SrCaNCl (P-3m1); SG4; hole eff. mass (directional harmonic avg.): 3.892 m_0; Hill-averaged shear modulus GH: 34.02 GPa; polycrystalline Young's modulus (Hill): 84.99 GPa; C11: 111.0 GPa; C12: 35.52 GPa
BeCd2Te3 (P3m1); rev-vdW-DF2; enthalpy of formation: -0.30 eV atom⁻¹